DFT (r2SCAN) run on Ta5N6 in P63/mcm, Na on Ta's site, the lowest of the inequivalent sites finished: QTAIM atomic charge q(Na) = 0.82 e, Na magnetic moment = 0 μ_B, relaxation volume ΔV_rel = 0.8 Å³, minimum Na-N distance = 2.21 angstrom, minimum Na-Ta distance = 2.85 angstrom
DFT (r2SCAN) run on Ni2Si in Pnma, Na on Ni's site, the lowest of the inequivalent sites finished: QTAIM atomic charge q(Na) = 0.75 e, Na magnetic moment = 0 μ_B, relaxation volume ΔV_rel = 8.8 Å³, minimum Na-Si distance = 2.54 angstrom, minimum Na-Ni distance = 2.57 angstrom